First-principles data

crystal, space group, functional, remark, result, experimental value
orthorhombic LuFeB₄, Pbam, r²SCAN, -, formation energy -0.62 eV per atom, -
"MoS₂–WS₂ alloy (5% WS₂) doped with Ta to 10^20.6 cm⁻³, grown at 800 °C, anion share 1 and a hydrogen partial pressure of 10^−4 bar, with a post-growth anneal at 675 °C", -, r2SCAN, "hydrogen from H2 or its compound with the anion, whichever gives it the lower chemical potential; an upper limit", log10 of the compensating charge per cm³ 12, -
"Ag with 0.12% Sb, 80 nm grains and Σ5(100) twist boundaries", -, "PBE saddles and defect formation energies, linear in coverage", -, activation energy of silver at the annealed coverage 0.581 eV, -
CrVO4-type indium(III) phosphate, -, r2SCANh, -, calculated least direct gap 4.60 eV; density 4.81 g/cm³, density = 4.9 g/cm³